DFT (PBEsol) gives rhombohedral silver tantalate (space group R-3c) (+0.75% [0001] uniaxial strain) a cell parameter a of 5.463 Å, a length of lattice vector c of 13.92 Å, a volumetric mass density of 9.324 g/cm³, a mean NN distance of 2.066 Å, a shortest Ta nearest-neighbour distance of 1.994 Å and a longest Ta–neighbour distance in the first coordination sphere of 1.994 Å. When unstrained AgTaO3 (perovskite type) is measured, the density is 9.244 g/cm³ (X-ray cell volume). rSCAN gives lonsdaleite (carbon) a calculated E_gap of 3.64 eV. When C (phase not stated) is measured, the band gap is 5.47 eV (300 K).